Simulation summary

* HfCo6Ga6 (Immm): r2SCAN meta-GGA 4p-projected electron count per Ga site in the occupied bands 2.4, barycentre of the filled part of the Ga 4p band referenced to the Fermi energy -4.16 eV
* AcCuSbH (P3m1): r2SCAN meta-GGA 6d-projected electron count per Ac site in the occupied bands 2.2, 5f-projected electron count per Ac site in the occupied bands 0.5, mean energy of the filled actinium 5f states measured from the valence band edge -3.04 eV, 3d-projected electron count per Cu site in the occupied bands 9.7, mean energy of the filled copper 3d states measured from the valence band edge -3.05 eV, 5s-projected electron count per Sb site in the occupied bands 1.5
* Sr2CaPt4Ga3 (P-4m2): r2SCAN meta-GGA 5d-projected electron count per Pt site in the occupied bands 9.2, barycentre of the filled part of the Pt 5d band referenced to the Fermi energy -3.32 eV, 4s-projected electron count per Ga site in the occupied bands 1.4, barycentre of the filled part of the Ga 4s band referenced to the Fermi energy -6.62 eV, 4p-projected electron count per Ga site in the occupied bands 2.4, barycentre of the filled part of the Ga 4p band referenced to the Fermi energy -3.05 eV
* Hf3Ti3CoAs2 (P-62m): r2SCAN meta-GGA 4s-projected electron count per As site in the occupied bands 1.5, barycentre of the filled part of the As 4s band referenced to the Fermi energy -12.13 eV, 4p-projected electron count per As site in the occupied bands 3.8, barycentre of the filled part of the As 4p band referenced to the Fermi energy -4.25 eV
* Y3Pt3InSn2 (Amm2): r2SCAN meta-GGA 4d-projected electron count per Y site in the occupied bands 2.1, barycentre of the filled part of the Y 4d band referenced to the Fermi energy -2.70 eV, 5d-projected electron count per Pt site in the occupied bands 9.0, barycentre of the filled part of the Pt 5d band referenced to the Fermi energy -3.59 eV, 5s-projected electron count per In site in the occupied bands 1.1, barycentre of the filled part of the In 5s band referenced to the Fermi energy -6.08 eV
* Na2Pu2O7 (P21/m): r²SCAN+U 6d-projected electron count per Pu site in the occupied bands 1.5, mean energy of the filled plutonium 6d states measured from the valence band edge -3.81 eV, 5f-projected electron count per Pu site in the occupied bands 4.8, mean energy of the filled plutonium 5f states measured from the valence band edge -1.74 eV, 2p-projected electron count per O site in the occupied bands 4.5, mean energy of the filled oxygen 2p states measured from the valence band edge -2.83 eV
* NiAu2AlO6 (C2/c): r²SCAN+U 2p-projected electron count per O site in the occupied bands 5.0, mean energy of the filled oxygen 2p states measured from the valence band edge -3.51 eV
* YSc2Cu4Ge4 (Immm): r2SCAN meta-GGA 4s-projected electron count per Ge site in the occupied bands 1.4, barycentre of the filled part of the Ge 4s band referenced to the Fermi energy -9.24 eV, 4p-projected electron count per Ge site in the occupied bands 3.4, barycentre of the filled part of the Ge 4p band referenced to the Fermi energy -3.23 eV
* C8H12O6P2 (P21/c): r²SCAN+rVV10 2p-projected electron count per C site in the occupied bands 3.0, mean energy of the filled carbon 2p states measured from the valence band edge -4.20 eV, 1s-projected electron count per H site in the occupied bands 0.6, mean energy of the filled hydrogen 1s states measured from the valence band edge -5.83 eV, 3p-projected electron count per P site in the occupied bands 1.3, mean energy of the filled phosphorus 3p states measured from the valence band edge -6.24 eV
* Y3Mg3RhIr2 (P-62m): r2SCAN meta-GGA 4d-projected electron count per Y site in the occupied bands 2.1, barycentre of the filled part of the Y 4d band referenced to the Fermi energy -2.59 eV, 4d-projected electron count per Rh site in the occupied bands 8.9, barycentre of the filled part of the Rh 4d band referenced to the Fermi energy -2.33 eV, 5d-projected electron count per Ir site in the occupied bands 8.4, barycentre of the filled part of the Ir 5d band referenced to the Fermi energy -2.49 eV
* La3CuAl3Sn2 (P-62m): r2SCAN meta-GGA 5d-projected electron count per La site in the occupied bands 2.3, barycentre of the filled part of the La 5d band referenced to the Fermi energy -2.07 eV, 4f-projected electron count per La site in the occupied bands 0.1, barycentre of the filled part of the La 4f band referenced to the Fermi energy -1.52 eV, 3d-projected electron count per Cu site in the occupied bands 9.7, barycentre of the filled part of the Cu 3d band referenced to the Fermi energy -3.36 eV
* Pb2MnAlO2(BO3)2 (P21/c): r²SCAN+U 3p-projected electron count per Al site in the occupied bands 0.7, mean energy of the filled aluminum 3p states measured from the valence band edge -5.63 eV, 2p-projected electron count per B site in the occupied bands 1.1, mean energy of the filled boron 2p states measured from the valence band edge -5.63 eV, 2p-projected electron count per O site in the occupied bands 5.0, mean energy of the filled oxygen 2p states measured from the valence band edge -4.01 eV
* FeCuGe (P4/nmm): r2SCAN meta-GGA 3d-projected electron count per Fe site in the occupied bands 6.8, barycentre of the filled part of the Fe 3d band referenced to the Fermi energy -2.73 eV, 3d-projected electron count per Cu site in the occupied bands 9.7, barycentre of the filled part of the Cu 3d band referenced to the Fermi energy -3.39 eV, 4s-projected electron count per Ge site in the occupied bands 1.6, barycentre of the filled part of the Ge 4s band referenced to the Fermi energy -8.89 eV
* La5Ni2Ga3 (Cmcm): r2SCAN meta-GGA 5d-projected electron count per La site in the occupied bands 2.2, barycentre of the filled part of the La 5d band referenced to the Fermi energy -1.66 eV, 4f-projected electron count per La site in the occupied bands 0.2, barycentre of the filled part of the La 4f band referenced to the Fermi energy -1.18 eV, 3d-projected electron count per Ni site in the occupied bands 8.8, barycentre of the filled part of the Ni 3d band referenced to the Fermi energy -2.04 eV
* Ni2Si (Pmmn): r2SCAN meta-GGA 3d-projected electron count per Ni site in the occupied bands 8.9, barycentre of the filled part of the Ni 3d band referenced to the Fermi energy -2.25 eV, 3p-projected electron count per Si site in the occupied bands 3.1, barycentre of the filled part of the Si 3p band referenced to the Fermi energy -4.98 eV
* Ba2PdIrO6 (I4/m): r2SCAN meta-GGA 5p-projected electron count per Ba site in the occupied bands 5.9, mean energy of the filled barium 5p states measured from the valence band edge -11.43 eV, 4d-projected electron count per Pd site in the occupied bands 8.5, mean energy of the filled palladium 4d states measured from the valence band edge -2.38 eV, 5d-projected electron count per Ir site in the occupied bands 6.1, mean energy of the filled iridium 5d states measured from the valence band edge -5.14 eV